Calculated properties

LaGa$_3$ (#12), (001) facet, 13.9 Å slab by DFT-PBEsol -> calculated band gap 0.00 eV
BiAsSe (#62), Sn on the As site ($\mathrm{Sn_{As}}$), sublattice concentration 1/8 by DFT-r2SCAN -> density of states within about 0.4 eV of the Fermi energy 0.166 states/eV per atom
Ga2AlP3 (Cm), neutral Al interstitial, 36-atom cell, from the pure elements by r2SCAN+D3(BJ) (remark: doubtful: it includes the strain energy of another functional's geometry) -> defect formation enthalpy ΔH$_f$ 4.24 eV
ordered Al$_2$Zr$_{0.5}$Ti$_{0.5}$O$_5$ (#38), neutral missing Al atom ($\mathrm{v_{Al}}$) (site 2 of 2), 48-atom host supercell by r2SCAN+D3(BJ) -> total magnetization of the cell 3 μ_B, largest local magnetic moment (spin contribution) 0.713 μ_B
Ge$_2$SiC (#160), neutral antisite Si on the C sublattice ($\mathrm{Si_{C}}$), 28-atom host supercell by DFT (LDA) -> density of states within about 0.4 eV of the Fermi energy 0.127 states/eV per atom
Sr$_2$Pt$_3$GaSi$_4$ (#115) by DFT-r2SCAN -> density of states within about 0.4 eV of the Fermi energy 0.349 states/eV per atom
ordered InTe$_{0.5}$Se$_{0.5}$ (#186), 2D sheet, 1 monolayer by DFT (LDA) -> electron effective mass m* 0.17 m0
LuScS$_2$Br$_2$, I on the Br site ($\mathrm{I_{Br}}$) (next to 2 Lu) in a sheet, sublattice concentration 1/12 by DFT-PBEsol -> substitutional energy 0.56 eV
In2Ga4Te3S3 (Cm), sheet, 2 layers by MACE-MPA-0+D3(BJ) (machine-learned potential) -> cleavage energy 0.31 J m-2
Pb2OPo (P4/nmm) by HSE03 -> calculated band gap 0.82 eV
Sc$_3$Cu$_4$Ge$_4$ (#12), Mn on the Sc site ($\mathrm{Mn_{Sc}}$) (6-fold site), sublattice concentration 1/9 by DFT-PBEsol -> density of states within about 0.4 eV of the Fermi energy 0.288 states/eV per atom, DOS spin polarization near E$_F$ 4.16 %, total magnetization of the cell 3.542 μ_B, largest local magnetic moment (spin contribution) 3.674 μ_B
L12 TaCo3 (Pm-3m), Na substituting for Co, 1 in 24 by MS-B86bl (remark: doubtful: it includes the strain energy of another functional's geometry) -> substitutional energy 4.47 eV
FeCo$_2$Ni$_2$ (#107) by DFT-PBEsol -> calculated band gap 0.00 eV
SrB$_2$C$_2$ (#140) by DD-RSH-CAM -> calculated widest DOS gap near the Fermi level E$_F$ 0.803 eV, calculated occupied-unoccupied gap 0.803 eV
ordered MnMo$_{0.5}$W$_{0.5}$PtNi (#69) by WC (remark: doubtful) -> density of states within about 0.4 eV of the Fermi energy 0.852 states/eV per atom, DOS spin polarization near E$_F$ -14.28 %, largest local magnetic moment (spin contribution) 1.770 μ_B
RhNiP (#157), S on the P site ($\mathrm{S_{P}}$) (3-fold site), sublattice concentration 1/9 by rVV10 -> density of states within about 0.4 eV of the Fermi energy 0.446 states/eV per atom
Ba$_3$La$_2$Y$_2$O$_9$ (#146) by SevenNet-l3i5 (machine-learned potential) -> isotropic shear modulus μ (Hill approximation) 40.15 GPa, VRH Young's modulus 105.0 GPa, elastic constant C$_{11}$ 152.4 GPa, elastic constant C$_{12}$ 71.65 GPa, elastic constant C$_{13}$ 47.61 GPa, elastic constant C$_{33}$ 180.8 GPa
SnSb3Te6, Se substituting for Te (site 3 of 6) in a sheet, 1 in 12 by DFT-r2SCAN -> E$_{vac}$ − E$_F$ 4.93 eV
Y$_2$CoAl$_4$Ge$_2$ (#139) by DFT-HSE06 (remark: doubtful: it includes the strain energy of another functional's geometry) -> heat of formation -0.68 eV per atom
HfZn$_8$ (#139) by MACE-MPA-0 (machine-learned potential) -> softest optical mode frequency at q = 0 (negative if unstable) 63.83 cm-1
Ti2In5 (P4/mbm), Ag substituting for In (site 1 of 2), 1 in 20 by DFT-PBEsol -> density of states within about 0.4 eV of the Fermi energy 0.719 states/eV per atom
HfTi5In6 (Immm), (001) surface, 12.6 Å film by DFT-HSE06 -> calculated band gap 0.00 eV
WMo2SSe5 (Cm) by HSE12 -> calculated band gap 1.63 eV
CaRh$_2$Al$_2$ (#129), (100) facet, 8.5 Å slab by DFT-PBEsol (remark: doubtful) -> density of states within about 0.2 eV of the Fermi energy 0.454 states/eV per atom
GaAl$_5$N$_5$P (#8), neutral missing N atom ($\mathrm{v_{N}}$) (site 5 of 5), 36-atom host supercell by DFT-r2SCAN (remark: doubtful: two programs disagree under PBEsol) -> total magnetization of the cell 0.999 μ_B
C40 tantalum disilicide (#181), Sb on the Ta site ($\mathrm{Sb_{Ta}}$), dopant: Sb, 11.1% by DFT (LDA) -> density of states within about 0.4 eV of the Fermi energy 0.312 states/eV per atom
ordered MoSe$_{0.5}$S$_{1.5}$ (#6), 2D sheet, 2 monolayers by r2SCAN+rVV10 (remark: doubtful) -> CBM depth below vacuum 4.67 eV
YbCo2 (Fd-3m), Al substituting for Co, 1 in 16 by DFT-PBEsol -> lattice parameter a 7.030 Å, doped-site bond distance d$_{avg}$, averaged over the 6 nearest neighbours 2.508 Å, change in average atomic volume 1.107 %
triclinic CaGe$_2$O$_5$, Ag on the Ge site ($\mathrm{Ag_{Ge}}$) (site 3 of 3), sublattice concentration 1/8 by r2SCAN+rVV10 (remark: doubtful: it includes the strain energy of another functional's geometry) -> substitutional energy 7.97 eV
ordered Hf$_{0.5}$Zr$_{0.5}$SnS$_4$, slab cut parallel to the (100) plane, approximately 12 Å thick, with Te on the outermost S sites by TASK -> calculated minimum direct band gap 0.335 eV
Ba2 La1 O6 Ru1 (R$\bar{3}$, rhombohedral), substitutional Se on the Ru site (Se$_{\mathrm{Ru}}$), 1 out of 4 by DFT-PBEsol (remark: not the ground state) -> total magnetization of the cell 8 μ_B, largest local magnetic moment (spin contribution) 1.515 μ_B
ordered PbS$_{0.2}$Se$_{0.8}$ (#87), Ge on the Pb site ($\mathrm{Ge_{Pb}}$) (next to 2 S and 4 Se), sublattice concentration 1/15 by GW (G₀W₀@r2SCAN) -> calculated widest DOS gap near the Fermi level E$_F$ 0.694 eV, calculated occupied-unoccupied gap 0.694 eV